With r2SCAN+rVV10, we obtain for the (010) surface of C12H8Ag2FeN8 [C2/c] (terminated by half a plane of H over 2 C, 2 N, half a plane of H and 2 C) a surface energy of 0.24 J/m².

Calculations on the (101) surface of Ga2SnTe [I-42d] (terminated by half a plane of Ga over Te) with r2SCAN+rVV10 yield a surface energy of 0.67 J/m².

Calculations on the (10-14) surface of FeWN2 [P6_3/mmc] (terminated by N over N and Fe2W2) with r²SCAN yield a surface energy of 2.35 J/m².

Calculations on the (001) surface of Ba2B2O5 [P2_1/c] (terminated by O over Ba) with r²SCAN yield a surface energy of 0.51 J/m².